DFT results

Cu5Al4 (space group I4/mmm)
functional: r2SCAN+rVV10
atomic volume: 12.8 Å³ per atom

BaHOCl (space group Pnma), (010) surface, 4.8 Å film
functional: HSE12
calculated Eg^dir: 6.173 eV

Y5Bi4S (space group I4/m), (110) surface, 13.6 Å film
functional: DFT (LDA)
calculated band gap Eg: 0.00 eV

La2Cu2GeSn (11-20) (space group P-6m2, hexagonal), t_film = 4.4 Å
functional: DFT (LDA)
remark: doubtful: the gap is so narrow that the bands may be crossed or inverted
calculated Eg^dir: 0.217 eV

Fe2CoNi3 (11-20) (space group P-3m1, trigonal), t_film = 6.2 Å
functional: hybrid DFT (HSE06)
remark: doubtful: the cells may be in different spin or electronic states, so their differences needn't come from the stated change
density of electronic states g(E) within roughly 0.2 eV on either side of the Fermi level: 0.225 states/eV per atom
spin polarization near the Fermi level: 13.35 %
max. atomic spin moment ms: 3.414 μ_B

LaScAgGa (1 1 0) (space group F-43m, cubic), t_film = 10.1 Å
functional: DFT (r2SCAN)
density of electronic states g(E) within roughly 0.2 eV on either side of the Fermi level: 0.810 states/eV per atom

Pt2CuAl (space group Pmmm, orthorhombic)
functional: HSEsol
calculated band gap Eg: 0.00 eV

Nb3Cu2 (space group I4/mmm, tetragonal), Hf_Nb center (next to 2 Cu and 12 Nb), substituted fraction x = 1/15
functional: DFT (r2SCAN)
density of electronic states g(E) within roughly 0.4 eV on either side of the Fermi level: 0.608 states/eV per atom